Calculated properties

When a full inhibitor layer of (dimethylamino)dimethyl(3,3,3-trifluoropropyl)silane (bound by SiMe2(C2H4CF3)(NMe2) + H* → SiC5H10F3* + C2H7N) on amorphous Al₂O₃ surface with an OH density of 7.2 nm⁻² (1.11 nm² slab cell, inhibitor loading 1.8 molecules/nm²) is calculated with ωB97M-V//r²SCAN+rVV10 (remark: r2SCAN+rVV10 missed its lab check on layers' densities and losses; one patch of a glass that a learned potential made; the slab has a lower form), the mean reaction energy per molecule is -1.34 eV and the reaction energy of putting back the most weakly held molecule is -1.35 eV.
When the aqueous cleavage of the Hf-O bond of Hf(OH)3-OAl(OH)2(H2O) (a cluster model of doped or mixed HfO2) by HF2⁻ (3 further explicit waters, etchant at 1 mol/L, a path on which the metal first binds the new group) is calculated with ωB97M-V/C-PCM//B3LYP-D4 (remark: this method missed its lab check; includes the metal's uptake of water; the metal may hold too few waters; forms with a further bridge, which can be much lower, were left out), the Gibbs energy of the product complex relative to the separated reactants (25 °C) is -166.7 kJ/mol.
When an N vacancy with added S near the interface of Si3N4 on Si(001) (0.1 Å into the Si from interface 1) is calculated with HSE06 (remark: one site in one model; not checked against measurements), the passivation reaction energy (negative if exothermic) exchanging atoms with orthorhombic S8 (Fermi level at mid-gap of Si) is -3.14 eV and the passivation reaction energy (negative if exothermic) from H2S, releasing H2 (Fermi level at mid-gap of Si) is -2.71 eV.
We ran r²SCAN+rVV10 on the reaction Hacac → acac* + H* (by O-H scission; Hacac = acetylacetone (enol)) on hydroxylated m-ZrO₂(1̄11) with 4.5 bridging OH/nm² (1.33 nm² surface unit cell) (remark: this method missed its lab check on barriers; a lower path may exist) and found that its activation barrier (from the adsorbed state) is 0.14 eV and its transition-state energy (relative to the separated reactants) is -1.13 eV.
When the gas-phase dissociative ionization e⁻ + AlPhCl2 → AlCl2⁺ + Ph + 2 e⁻ is calculated with PBE0-D3(BJ)//ωB97X-D3(BJ) (remark: not checked against measurements), the thermochemical threshold energy at 0 K is 11.80 eV.
When oxygen vacancy containing a single hydrogen atom, amorphous InGaZnO₄, 3 K/ps cooling (mean over 3 sites with 1 In + 1 Ga + 1 Zn around the site) is calculated with HSE06 (remark: a learned potential made the glass; not checked against measurements), the reaction energy per H of filling the vacancy from H2 gas (negative if favourable) (charge 0 when empty and +1 when filled, Fermi level at the conduction band minimum) is -0.30 eV and the reaction energy per H of filling the vacancy from H2 gas (negative if favourable) (charge +2 when empty and +1 when filled, Fermi level at the conduction band minimum) is -1.10 eV.
We ran r2SCAN on cubic SiC (3C, F-43m) with 3.12% of the silicon atoms replaced by germanium (1.5×10²¹ cm⁻³) (neutral dopants arranged periodically, fixed undoped r2SCAN cell, without spin-orbit interaction) (remark: the same calculation in HSE06 missed its lab check) and found that its calculated change in the band gap on doping (between the host-like band edges) is 0.011 eV.
We ran HSE06 on an O vacancy near the interface of SiO₂ on a Si₀.₇₅Ge₀.₂₅(110) layer strained to the Si lattice (z = 2.6 Å into a-SiO₂ (z = 0 at interface 2), bonding neighbors: 2 Si) (remark: one site in one model) and found that its net spin moment (charge state +2) is 0.00 μB and its shortest distance across the vacancy, Si-Si (charge state +2) is 5.00 Å.
When an isolated neutral Rb–I atom pair (zero of energy at infinitely separated atoms, lowest electronic state obtained) is calculated with scalar-relativistic CCSD(T) (remark: not checked against measurements), the interaction energy (2.6 Å apart) is -2.146 eV.
We ran transition-state theory on r²SCAN+rVV10 on the reaction WCl5 → WCl4* + Cl* (dissociative adsorption) on adsorbate-free Ru(0001) (surface cell area 1.01 nm²) (remark: this method missed its lab check on barriers) and found that its log10 of the rate constant of crossing the barrier in s⁻¹ (from the adsorbed state, 100 °C) is 10.4, its log10 of the rate constant of crossing the barrier in s⁻¹ (from the adsorbed state, 200 °C) is 10.9, its log10 of the rate constant of crossing the barrier in s⁻¹ (from the adsorbed state, 300 °C) is 11.2 and its log10 of the rate constant of crossing the barrier in s⁻¹ (from the adsorbed state, 400 °C) is 11.5.
When free-standing graphene with a six-atom hole (one ring) (in a periodic sheet of 66 atoms) is calculated with HSE06-D3(BJ) on r²SCAN+rVV10 geometries, the size of the largest atomic moment that opposes the main one (in its PAW sphere) is 0.58 μB and the size of the largest atomic moment (in its PAW sphere) is 0.58 μB.
We ran r²SCAN-D4//ωB97X-D3(BJ) on the gas-phase dissociative ionization e⁻ + Se(NH2) → Se⁺ + NH2 + 2 e⁻ (remark: not checked against measurements) and found that its thermochemical threshold energy at 0 K is 12.52 eV.
When the second activated complex formed as F⁻ breaks the In–N bond of In(OH)₂(H₂O)-NHIn(OH)₂(H₂O) (a cluster mimicking InN) in aqueous solution (3 further explicit waters, etchant at 1 mol/L, a path on which the metal first binds the new group; at this point: In-N breaks) is calculated with B3LYP-D4/C-PCM, the In-N distance (bond to the leaving group) is 3.149 Å and the magnitude of the imaginary frequency is 107 cm-1.
When bis(cyclopentadienyl)ruthenium adsorbed on a full inhibitor layer of butylphosphonic acid (bound by BuPO3H2 → PC4H10O3* + ½ H2; 5.6 per nm²) on bare TiN(100) slab (1.78 nm² surface unit cell) is calculated with optB88-vdW//r²SCAN+rVV10 (remark: not checked against measurements; its electronic state is in doubt), the molecular adsorption energy (negative if bound) is -0.57 eV.
When an O atom (bonded to 4 Ga; 3.50 Å from the defect) at an O vacancy (charge +2; the missing O was bonded to 3 Ga; nearest metals Ga at 2.2 Å, Ga at 2.3 Å, Ga at 2.7 Å, Ga at 3.3 Å and Ga at 3.8 Å) in Ga₂O₃ in the amorphous state is calculated with LAK on r²SCAN geometries (remark: such values missed their lab check; a learned potential made the glass), the quadrupole coupling C_Q of ¹⁷O is 2.71 MHz.
We ran RPBE//r²SCAN+rVV10 on the reaction SiCl4 → SiCl3* + Cl* (dissociative adsorption) on bare Si(100), with buckled dimers (p(2×2)) (1.18 nm² cell) (remark: not checked against measurements) and found that its adsorption energy before reaction (negative if bound) is 0.24 eV, its reaction energy (from the separated reactants to the product) is -1.30 eV and its reaction energy (from the separated reactants to the product, at the best site found) is -1.61 eV.
When a Fe-on-Hf substitution (FeHf) in monoclinic HfO₂ (P2₁/c) (net magnetization 4 μB (q = 0), 5 μB (q = -1)) is calculated with DD-r²SCAN + one-dimensional multiphonon theory with HSE06 coupling (remark: the spin is unsure; the host also self-traps holes; from an extrapolated curve; near or past the s-wave limit, so it only shows fast capture; such values missed their lab check badly, and real capture can be far faster), the direct multiphonon capture cross-section at 300 K (hole capture at charge -1) is 4.4e-14 cm².
When 1 ML pseudomorphic Ag/Pt(111) is calculated with PBEsol (remark: the added element's arrangement is assumed), the d-band centre of top-layer Ag relative to the Fermi level is -3.89 eV.
When a C atom (bonded to 3 H and C; the 2nd highest in binding energy of 3 such) of gaseous di-sec-butylamine (HNsBu2) (in the isolated-molecule limit) is calculated with r²SCAN+rVV10, the bond length C-H is 1.09 Å and the bond length C-C is 1.52 Å.
When the vacancy–vacancy complex (VAl–VN) in 2H-AlN (charge -1, spin 1/2, about Cs symmetry, nucleus: Al with 4 N at 1.85 to 1.91 Å, 3.03 Å from the atom with the most spin, mean of 2 alike) is calculated with DD-PBE0 on HSE06 geometries (remark: the isotropic part lacks core polarization), the isotropic ²⁷Al hyperfine coupling a is 11.2 MHz and the axial ²⁷Al hyperfine coupling b (A∥ = a + 2b) is 0.94 MHz.
We ran transition-state theory on rev-vdW-DF2//r²SCAN+rVV10 on the reaction Hf(OiPr)4 → C12H27HfO4* + H* (by C-H scission; Hf(OiPr)4 = tetraisopropoxohafnium) on clean copper (111) surface (A = 1.48 nm², P = 10 Pa) (remark: this method missed its lab check on sticking probabilities; assumes that the H is carried off; with estimated vibrations) and found that its log10 of the net rate per site in s⁻¹, ignoring competing reactions (150 °C) is 0.7, its log10 of the net rate per site in s⁻¹, ignoring competing reactions (250 °C) is 0.3, its log10 of the net rate per site in s⁻¹, ignoring competing reactions (350 °C) is -0.4 and its log10 of the net rate per site in s⁻¹, ignoring competing reactions (450 °C) is -0.9.
We ran r²SCAN+rVV10 on Ru(EtCp)2 adsorbed on bare Co(0001) (coverage 0.68 per nm², intact) and found that its deformation energy of the surface is 0.08 eV, its deformation energy of the adsorbate is 0.42 eV, its interaction energy of the deformed adsorbate and surface is -1.77 eV and its nonlocal dispersion term of the adsorption energy is -0.90 eV.
We ran scalar-relativistic r²SCAN on an isolated pair of neutral Ge and Ba atoms (lowest electronic state found, spin-unrestricted) and found that its net number of unpaired spins (1.4 Å apart) is 0.00, its net number of unpaired spins (1.5 Å apart) is 0.00, its net number of unpaired spins (1.6 Å apart) is 0.00, its net number of unpaired spins (1.8 Å apart) is 0.00, its net number of unpaired spins (2 Å apart) is 0.00 and its net number of unpaired spins (2.2 Å apart) is 0.00.
We ran ωB97M-V//r²SCAN+rVV10 on Ti(NMe2)4 adsorbed on β-Si3N4(0001) with 6.0 NH2 and 6.0 NH per nm² (coverage 0.67 per nm², intact) (remark: not checked against measurements) and found that its adsorption energy (negative if bound) is -0.91 eV.